| Compound | Symmetry | Case | Functional | Remark | Ionization energy [eV] | experiment |
|---|---|---|---|---|---|---|
| monoclinic ordered W0.5Mo0.5O3 | Pm | 2D sheet, 1 layer | HSE06@PBE | doubtful | 9.26 | - |
| orthorhombic ordered GaAs0.4Sb0.6 | Imm2 | (100) surface, 6.3 Å film | r2SCAN meta-GGA | - | 5.00 | - |
| NaCl-type BrCs | - | (001) surface, 14.4 Å film | r2SCAN meta-GGA | - | 5.92 | BrCs (Pm-3m): ionisation energy 7.29 eV (photoelectric threshold) |
| greenockite (CdS) | - | (11-20) surface, 4.2 Å film | DFT (PBEsol) | - | 6.24 | CdS (P63mc): ionisation energy 7.21 eV |
| trigonal C2SiTi | P3m1 | (11-20) surface, 8.0 Å film | HSE06 hybrid DFT | - | 4.53 | - |
| alpha-GaLiO2 | - | (11-20) surface, 8.7 Å film | HSE06@PBE | - | 7.28 | - |
| A-La2O3 | - | (001) surface, 12.1 Å film | vdW-DF-cx | - | 5.45 | - |
| rhombohedral ordered Mg0.2Zn0.8S | R3m | (11-20) surface, 7.8 Å film | DFT (PBE) | - | 6.21 | - |
| HfTiO4 | I-4m2 | (100) surface, 7.8 Å film | HSE06 hybrid DFT | - | 7.92 | - |
| H2MnO2 | - | sheet | RPBE | - | 2.26 | - |
| monoclinic AlB3N2P2 | Cm | 2D sheet, 2 layers | r²SCAN+D3(BJ) | doubtful | 5.49 | - |
| Pb4SnSe5 | R-3m | (11-20) surface, 4.4 Å film | DFT-LDA | - | 4.97 | - |
| CoP2 | P21/c | (010) surface, 11.1 Å film | r2SCAN meta-GGA | - | 5.33 | - |
| monoclinic ordered In0.5Al0.5P | Cm | (010) surface, 6.0 Å film | PBE+D3(BJ) | - | 5.63 | - |
| rutile-type O2Si | - | (100) surface, 16.9 Å film | revPBE+D3(BJ) | - | 8.38 | O2Si (amorphous): ionisation energy 9.4 eV |
| monoclinic ordered GaSe0.75S0.25 | Cm | 2D sheet, 1 layer | DFT-LDA | doubtful | 5.88 | - |
| Pb3S2Se2Sn | - | 2D sheet | SCAN | doubtful | 4.60 | - |
| rhombohedral ordered Si0.5Ge0.5 | R-3m | (0001) surface, 6.5 Å film, hydrogen-capped | PBE0@PBE | - | 5.49 | - |
| rhombohedral SeTeW | R3m | 2D sheet, 3 layers | PBE0@PBE | doubtful: the step to a band edge, which was taken from another method's bands, may not hold here | 5.84 | - |
| BiScSeTe2 | - | neutral Se-on-Te antisite (next to 2 Bi and 1 Sc) in a sheet, 20-atom cell | HSE06 hybrid DFT | doubtful | 5.71 | - |
| tiemannite (HgSe) | - | (110) surface, 6.6 Å film | DFT (PBEsol) | - | 5.37 | HgSe (F-43m): ionisation energy 5.8 eV (photoelectric threshold) |
| trigonal CdGeI6 | P312 | 2D sheet, 2 layers | PBE+D3(BJ) | - | 6.00 | - |
| WSSe | R3m | sheet, 1 layer | DFT-LDA | doubtful | 6.02 | - |
| monoclinic S6Sn2Ti | C2/m | 2D sheet, 2 layers | r²SCAN+rVV10 | - | 6.71 | - |